Calculated properties

Task: estimate the hybrid DFT (HSE06) result for a B monovacancy neighboring N on the B site (V(B)–N(B)) in h-BN (at the measured lattice, charge +1, spin 1, about C2v symmetry, nucleus: B with 3 N at 1.43 to 1.47 Å, 2.51 Å from the atom with the most spin, mean of 2 alike) (remark: in a test radical the isotropic part was over 25% off the all-electron value).
Answer: principal ¹¹B hyperfine value (smallest in size) -0.52 MHz, principal ¹¹B hyperfine value (middle in size) -1.04 MHz, principal ¹¹B hyperfine value (largest in size) -2.37 MHz and core-polarization part of the isotropic ¹¹B hyperfine coupling -0.60 MHz